{"compound": "dissociation of adsorbed Zn(C₂H₅) into adsorbed Zn and C₂H₅ on the Rh(111) surface", "method": "RPBE//rev-vdW-DF2", "remark": "this method puts whole depositions too far uphill", "reaction energy (each species adsorbed separately) [eV]": 0.35}